Na5Sn2 [R-3m] by DFT (r2SCAN) -> mean interband ε2 from 800 to 2500 nm 11
Mn5Si [Cmmm] by DFT (r2SCAN) -> bulk modulus 92 GPa
CsNa2TlF6 [R3] by DFT (r2SCAN) -> electron mass (in the ab plane) 0.89 m_e, electron mass (along c) 0.93 m_e
C14H17ClN2OS2 [P-1] by hybrid DFT (HSE06) -> computed least direct gap 4.06 eV, computed band gap with spin-orbit coupling 4.01 eV